DFT results

Calculations on a shorted capacitor of wurtzite Al0.86B0.14N (0001) between Ti-ended TiN(111) electrodes (8 cation planes thick, ordered alloy with zigzag chains of the rarer cation, rock-salt TiN strained to fit the film, single domain, planes counted from the interface that the polarization points away from) with r2SCAN+rVV10 (remark: not checked against measurements; an interface reacted) yield a DOS at the Fermi level in cation layer 7 of 0.0038 per eV per cation and a DOS at the Fermi level in cation layer 8 of 0.031 per eV per cation.
Calculations on a shorted capacitor of wurtzite Al0.67Sc0.33N (0001) between Ti-ended TiN(111) electrodes (8 cation planes thick, ordered alloy with zigzag chains of the rarer cation, rock-salt TiN strained to fit the film, abrupt single-domain model, polarized from bottom to top, with one N vacancy in the layer of cation plane 2 from the bottom, one per 55 Å², neutral cell, planes counted from the interface that the polarization points away from) with r2SCAN+rVV10 (remark: not checked against measurements; the electrode is strained by up to 5.6%) yield a DOS at the Fermi level in cation layer 7 of 0.0057 per eV per cation and a DOS at the Fermi level in cation layer 8 of 0.020 per eV per cation.
With r2SCAN+rVV10, we obtain for a shorted capacitor of polar (Pca21) Hf0.5Zr0.5O2 (001) between Mo(110) electrodes (8 cation planes thick, ordered alloy, bcc Mo strained to fit the film, abrupt single-domain model, polarization counted from cubic fluorite, polarized from bottom to top, with one added H atom between cation planes 2 and 3 from the bottom, one per 79 Å², neutral cell, planes counted from the interface that the polarization points away from) (remark: not checked against measurements) a DOS at the Fermi level in cation layer 7 of 0.0085 per eV per cation and a DOS at the Fermi level in cation layer 8 of 0.16 per eV per cation.
With r2SCAN+rVV10, we obtain for the short-circuited CoSi2/o-Hf0.5Zr0.5O2/CoSi2 heterostructure (polar Pca2_1 phase, Si-terminated electrodes, all layers (001)-oriented) (8 cation planes thick, ordered alloy, fluorite-type CoSi2 strained to fit the film, abrupt single-domain model, polarization counted from cubic fluorite, with 1/2 O added for each outermost cation at its top interface, polarized away from the top interface, planes counted from the interface that the polarization points away from) (remark: not checked against measurements; the electrode is strained by up to 5.1%) a DOS at the Fermi level in cation layer 7 of 0.0079 per eV per cation and a DOS at the Fermi level in cation layer 8 of 0.22 per eV per cation.
With r2SCAN+rVV10, we obtain for a zero-bias junction of FE ZrO2(001) (Pca2_1) with N-terminated TiN(111) on both sides (thickness 8 cation planes, NaCl-type TiN strained to the film, abrupt single-domain model, cubic fluorite as the polarization reference, plane index starting at the interface that P points away from) (remark: not checked against measurements; an electrode reconstructed) a DOS at the Fermi level in cation layer 7 of 0.00018 per eV per cation and a DOS at the Fermi level in cation layer 8 of 0.0029 per eV per cation.
Calculations on a wurtzite-structured ZnO(0001) thin film with tungsten-terminated WN(0001) top and bottom electrodes shorted together (8 cation planes thick, NiAs-type WN strained to fit the film, single domain, planes counted from the interface that the polarization points away from) with r2SCAN+rVV10 (remark: not checked against measurements; an interface reacted) yield a DOS at the Fermi level in cation layer 7 of 0.031 per eV per cation and a DOS at the Fermi level in cation layer 8 of 0.10 per eV per cation.
With r2SCAN+rVV10, we obtain for a shorted capacitor of polar (Pca21) Hf0.5Zr0.5O2 (001) on Ti-ended TiN(111) and under Pd(111) (8 cation planes thick, ordered alloy, rock-salt TiN and fcc Pd strained to fit the film, abrupt single-domain model, polarization counted from cubic fluorite, polarized away from the top interface, planes counted from the interface that the polarization points away from) (remark: not checked against measurements; the top electrode is strained by up to 5.4%; the film became distorted at an interface) a DOS at the Fermi level in cation layer 7 of 0.035 per eV per cation and a DOS at the Fermi level in cation layer 8 of 0.30 per eV per cation.
Calculations on a zero-bias junction of FE HfO2(001) (Pca2_1) with Ti-terminated TiN(111) on both sides (8 cation planes thick, rock-salt TiN strained to fit the film, abrupt single-domain model, polarization counted from cubic fluorite, with 1/2 F added for each outermost cation at its top interface, polarized away from the top interface, planes counted from the interface that the polarization points away from) with r2SCAN+rVV10 (remark: not checked against measurements) yield a DOS at the Fermi level in cation layer 7 of 0.017 per eV per cation and a DOS at the Fermi level in cation layer 8 of 0.28 per eV per cation.
With r2SCAN+rVV10, we obtain for a T-phase (P4mm) BaTiO3 (001) layer between two grounded Pt (001) contacts (d = 17 cation planes, BaO termination, fcc Pt coherently strained to it, sharp single-domain model, top-interface terminal cations entirely Pb, polarization away from the top interface, plane 1 at the interface P points away from) (remark: not checked against measurements) a DOS at the Fermi level in cation layer 7 of 1.2e-06 per eV per cation, a DOS at the Fermi level in cation layer 8 of 1.1e-05 per eV per cation, a DOS at the Fermi level in cation layer 9 of 8.4e-08 per eV per cation, a DOS at the Fermi level in cation layer 10 of 3.2e-06 per eV per cation, a DOS at the Fermi level in cation layer 11 of 4.7e-08 per eV per cation and a DOS at the Fermi level in cation layer 12 of 2.9e-05 per eV per cation.
With r2SCAN+rVV10, we obtain for a shorted capacitor of wurtzite AlN (0001) between Ru(0001) electrodes (8 cation planes thick, hcp Ru strained to fit the film, abrupt single-domain model, with 1 N added for each outermost cation at its top interface, polarized away from the top interface, planes counted from the interface that the polarization points away from) (remark: not checked against measurements) a DOS at the Fermi level in cation layer 7 of 0.0048 per eV per cation and a DOS at the Fermi level in cation layer 8 of 0.015 per eV per cation.